r2SCAN+rVV10 predicts that Ba1 Cu1 S2 Sc1 Te1 (Cmcm) has a formation energy from the elements of -1.7 eV/atom.
r2SCAN+U gives Fe1 Ga1 Ni1 O4 (Imma) a formation energy from the elements of -1.8 eV/atom.